| Crystal | Case | Functional | Transition level above valence band (+1/0) [eV] | Pressure coefficient of the transition level's height above the valence band (+1/0) [meV/GPa] | Pressure coefficient of the transition level's depth below the conduction band (+1/0) [meV/GPa] |
|---|---|---|---|---|---|
| germanium-I | S-O pair (S_Ge–O_i), most favourable atomic arrangement for each defect charge | HSE06 | 0.45 | -16 | 67 |